{"compound": "clean anatase-TiO2(101) slab", "system": "surface Ti atom (bonded to 5 O, and to Cl of the adsorbate; 0.8 Å below the adsorbate-free surface's top heavy atom) beside intact adsorbed SiMe3Cl, coverage 0.86 per nm²", "method": "HSE06 ΔSCF on r2SCAN+rVV10 geometries", "remark": "its lab check passed, but had no case like this; at best metastable, as a reacted form is lower; less sure for a transition metal in a compound", "core-level Ti 2p3/2 binding-energy shift (relative to the substrate's own line) [eV]": -0.11}
{"compound": "bare AlN(10-10)", "system": "Ti atom (in C6H18N3Ti; bonded to 3 N, and to 2 N of the surface) of the adsorbed product of the step Ti(NMe2)4 → Ti(NMe2)3* + NMe2*, coverage 1.08 per nm²", "method": "r2SCAN ΔSCF on r2SCAN+rVV10 geometries", "remark": "not checked against measurements; the product may have lower forms; less sure, as electrons probably drifted into a level that the hole pulls down; less sure for a transition metal in a compound", "core-level Ti 2p3/2 binding-energy shift (relative to Ti bonded to 4 N in gaseous Ti(NMe2)4) [eV]": 0.83, "final-state (screening) part of the Ti 2p3/2 shift (relative to Ti bonded to 4 N in gaseous Ti(NMe2)4) [eV]": -1.54}
{"compound": "TiN(111) with a complete NH monolayer at the would-be N positions", "system": "Ti atom (in C7H13N2Ti; bonded to 2 N and 5 C, and to N of the surface) of the adsorbed product of the step N-Ti(C5H5)(NMe2)2* + NH3 → N-Ti(C5H5)(NH2)(NMe2)* + HNMe2 (earlier: TiCp(NMe2)3 binds at N-H and loses NMe2 as HNMe2), coverage 1.08 per nm²", "method": "PBEsol ΔSCF on r2SCAN+rVV10 geometries", "remark": "its lab check passed, but had no case like this; an idealized termination; the product may have lower forms; less sure for a transition metal in a compound", "core-level Ti 2p3/2 binding-energy shift (relative to the substrate's own line) [eV]": 0.86}
{"compound": "α-cristobalite SiO2(101) with 4.9 Q³ silanols/nm²", "system": "Ti atom (in C9H17N2O3Ti; bonded to 2 N and C, and to O of the surface) of the adsorbed product of the step O-Ti(C5H5)(NMe2)2* + O3 → O-Ti(NMe2)2(C5H5O3)* (earlier: TiCp(NMe2)3 binds at O-H and loses NMe2 as HNMe2), coverage 0.61 per nm²", "method": "r2SCAN ΔSCF on r2SCAN+rVV10 geometries", "remark": "not checked against measurements; the product may have lower forms; less sure for a transition metal in a compound", "core-level Ti 2p3/2 binding-energy shift (relative to Ti bonded to 3 N and 5 C in gaseous TiCp(NMe2)3) [eV]": 1.24, "initial-state part of the Ti 2p3/2 shift (relative to Ti bonded to 3 N and 5 C in gaseous TiCp(NMe2)3) [eV]": 1.50, "final-state (screening) part of the Ti 2p3/2 shift (relative to Ti bonded to 3 N and 5 C in gaseous TiCp(NMe2)3) [eV]": -0.26}
{"compound": "bare TiSi2 (001) substrate (C54 phase)", "system": "surface Ti atom (bonded to 8 Si, and to S of the adsorbate; 0.1 Å below the adsorbate-free surface's top heavy atom) beside reacted SF4 (split into S (on Si and Ti), 3 × F (on Ti) and F (on Si and Ti)), coverage 0.64 per nm²", "method": "r2SCAN ΔSCF on r2SCAN+rVV10 geometries", "remark": "its lab check passed, but had no case like this; the thin slab distorts; the surface is metastable, as it has a lower form; other products may be lower", "core-level Ti 2p3/2 binding-energy shift (relative to the substrate's own line) [eV]": 0.44, "initial-state part of the Ti 2p3/2 shift (relative to the substrate's own line) [eV]": 0.74, "final-state (screening) part of the Ti 2p3/2 shift (relative to the substrate's own line) [eV]": -0.30}
{"compound": "pristine monoclinic ZrO2(-111)", "system": "Ti atom (in I3Ti; bonded to 3 I, and to 2 O of the surface) of reacted TiI4 (split into I3Ti (on O and Zr) and I (on Zr)), coverage 0.75 per nm²", "method": "PBEsol ΔSCF on r2SCAN+rVV10 geometries", "remark": "not checked against measurements; other products may be lower; less sure, as electrons probably drifted into a level that the hole pulls down; less sure for a transition metal in a compound", "core-level Ti 2p3/2 binding-energy shift (relative to Ti bonded to 4 I in gaseous titanium tetraiodide) [eV]": -1.04}
{"compound": "pristine GaAs(110)", "system": "Ti atom (bonded to 4 Cl, and to As of the surface) of intact adsorbed TiCl4, coverage 0.74 per nm²", "method": "PBEsol ΔSCF on r2SCAN+rVV10 geometries", "remark": "not checked against measurements; less sure, as electrons probably drifted into a level that the hole pulls down; less sure for a transition metal in a compound", "core-level Ti 2p3/2 binding-energy shift (relative to Ti bonded to 4 Cl in gaseous TiCl4) [eV]": -3.74}